Computed values

At the r²SCAN+rVV10 level, K$_{4}$BeAs$_{2}$ in R-3m, no. 166 shows a 300 K lattice thermal conductivity (LTC) in the lowest-κ direction from r2SCAN Boltzmann transport calculations of 1.23 W/mK, an average relative linewidth ⟨Γ/ω⟩ at 300 K from the r2SCAN phonon Boltzmann equation of 3.2 %, a κ$_{L}$,max/κ$_{L}$,min at 300 K (r2SCAN, BTE) of 1.19, a r2SCAN BTE mean free path Λ$_{50}$ at 50% thermal conductivity accumulation at 300 K of 13.7 nm, a κ$_{L}$ (avg., isotopically pure, 300 K, r2SCAN-BTE) of 1.39 W/mK and a lattice thermal conductivity along the most conductive direction at 300 K (BTE, r2SCAN) of 1.46 W/mK.
At the r²SCAN+rVV10 level, Na$_{4}$BeP$_{2}$ in R-3m, no. 166 shows a 300 K lattice thermal conductivity (LTC) in the lowest-κ direction from r2SCAN Boltzmann transport calculations of 2.24 W/mK, an average relative linewidth ⟨Γ/ω⟩ at 300 K from the r2SCAN phonon Boltzmann equation of 3.3 %, a κ$_{L}$,max/κ$_{L}$,min at 300 K (r2SCAN, BTE) of 1.43, a r2SCAN BTE mean free path Λ$_{50}$ at 50% thermal conductivity accumulation at 300 K of 11.2 nm, a κ$_{L}$ (avg., isotopically pure, 300 K, r2SCAN-BTE) of 2.88 W/mK and a lattice thermal conductivity along the most conductive direction at 300 K (BTE, r2SCAN) of 3.20 W/mK.